DFT results

According to AM05, an As-for-Si substitution (next to 3 Mo, 5 Si and 2 W) in W$_3$MoGe$_2$Si$_6$ (C2/m, #12) (on 1 of 18 sublattice sites) has a density of electronic states g(E) within roughly 0.4 eV on either side of the Fermi level of 0.174 states/eV per atom.